DFT results

Within r2SCAN+D3(BJ)-ATM, AsRhS(110) surface (P2₁3) (8.1 Å thick film) is found to have an electron affinity of 4.46 eV.